DFT results

According to r2SCAN, trigonal HfB2O5 (space group No. 152) has a net magnetic moment μ of 0.0 μB per atom.
At the r2SCAN level, trigonal Ba2Sc8Mg7Zr16C19 (space group No. 164) shows a ΔEf of -0.7 eV atom⁻¹.
At the a learned potential, on a structure that the potential relaxed and DFT didn't level, orthorhombic Fe14Ge9As (space group No. 38) shows a mean atomic volume of the structure optimised with a machine-learned potential and not with DFT of 13.55 Å3/atom, a MLIP formation energy (MLIP-relaxed structure, no DFT relaxation) of 0.105 eV atom⁻¹ and a MLIP energy above competing phases (MLIP-relaxed structure, no DFT relaxation) of 205 meV/atom.
At the r²SCAN+U level, rhombohedral Mn2Si3O(PO4)6 (space group No. 148) shows a calculated bandgap energy of 2.6 eV.
At the the study of doping limits (r²SCAN+rVV10, against HSE06's band edges) level, monoclinic ordered RuTe0.25Se1.75 (space group No. 4) shows an n-type doping limit below the conduction band minimum of -1.23 eV and a p-type Fermi-level pinning energy above the valence-band maximum of -0.29 eV.
At the G₀W₀@r²SCAN (with r²SCAN's spin-orbit coupling added) level, tetragonal Cs10Si4Te3 (space group No. 111) shows a calculated Eg^dir (G0W0+SOC) of 2.37 eV and a calculated ΔEg (direct minus fundamental, SOC-corrected G0W0) of 0.04 eV.
At the r2SCAN level, the (110) surface of Pr2O3 (space group Ia-3) shows a surface formation energy of 1.1 J/m².
According to PBEsol, orthorhombic ZrIn (space group No. 63) has a bulk modulus B0 of 103 GPa.
According to r²SCAN+rVV10, Bi16MoSb15Te48 (space group Cm) (remark: the magnetic order is undecided) has a net magnetic moment μ of 0.0 μB per atom.
According to r²SCAN+rVV10, MgSnN2 (space group I41/amd) has a shear modulus G of 138 GPa and a Young's modulus of 329 GPa.
According to r2SCAN, orthorhombic Cu2PtI3 (space group No. 44) has a shear modulus G of 14 GPa and a Young's modulus of 38 GPa.
According to r²SCAN+rVV10, hexagonal Co2SbTe (space group No. 187) has a ΔEf of 0.0 eV atom⁻¹.
According to r2SCAN, Ba3Si6O12N2 (space group Cm) has a calculated bandgap energy of 4.3 eV. In the lab, Ba3Si6O12N2 (P-3) shows an optical gap of 5.25 eV (powder, Tauc plot with exponent 1/2, diffuse reflectance).
According to r2SCAN, the (212) surface plane of tetragonal CsCdIn2As3 (space group No. 131) (remark: perhaps lowered by a distortion) has a surface formation energy of 0.4 J/m².
According to HSE06, triclinic Al7IrW12O48 (space group No. 1) has a calculated minimum direct energy gap of 3.92 eV and a calculated SOC-corrected band gap of 3.56 eV.
According to r2SCAN, tetragonal LaCu2Si2 (space group No. 139) has a ΔEf of -0.6 eV atom⁻¹.
According to r2SCAN, orthorhombic CuS (space group Cmcm) has a net magnetic moment μ of 0.0 μB per atom.
At the r2SCAN level, monoclinic Co2NiGe3 (space group No. 12) shows a bulk modulus B0 of 163 GPa.
At the r²SCAN+U level, NiGa2O4 (space group P4122) shows a calculated density of 6.16 g/cm3 and an energy relative to competing phases of -45 meV/atom.
According to r2SCAN, the (103) surface plane of orthorhombic ScWOs (space group No. 74) has a WF of 3.9 eV.
At the HSE06 level, CuB2C8N8 (space group C2/m) shows a calculated minimum direct energy gap of 4.82 eV.
According to HSE06, rhombohedral Ti3Sn2O8 (space group No. 166) has a calculated minimum direct energy gap of 2.32 eV and a calculated SOC-corrected band gap of 2.30 eV.
According to r2SCAN, the (11-21) surface plane of C40 titanium disilicide has a WF of 4.1 eV. When TiSi2 (Fddd) is measured, the work function is 3.95 eV.
According to r2SCAN, the (321) surface plane of cubic Mo3As (space group No. 223) has a surface formation energy of 2.0 J/m².
At the r²SCAN+rVV10 level, the (100) surface plane of tetragonal NdGaCl4 (space group No. 141) shows a surface formation energy of 0.2 J/m².
According to r2SCAN, hexagonal InTaSe2 (space group No. 187) has a ΔEf of -0.7 eV atom⁻¹.
At the r²SCANh level, tetragonal Mg15BeSn15SiP32 (space group No. 81) shows a calculated density of 3.40 g/cm3 and an energy relative to competing phases of 11 meV/atom.
According to r2SCAN, cubic YMgCu4 (space group No. 216) has a calculated density of 6.62 g/cm3, an energy relative to competing phases of -33 meV/atom, a cohesive energy of 3.79 eV atom⁻¹ and a density of states at the Fermi energy of 0.39 per eV per atom.
According to r²SCANh, triclinic Zn8Ta7O24(NSO3) (space group No. 1) has a calculated bandgap energy of 4.6 eV.
At the r2SCAN level, monoclinic NiIn3 (space group No. 8) shows a shear modulus G of 37 GPa and a Young's modulus of 96 GPa.
At the PBEsol level, trigonal Na3Ga3(TeO6)(AsO4)2 (space group No. 150) shows a calculated minimum direct energy gap of 2.97 eV.
At the r2SCAN level, trigonal Fe2Ge (space group No. 164) shows a cell volume per atom of 13 Å3/atom.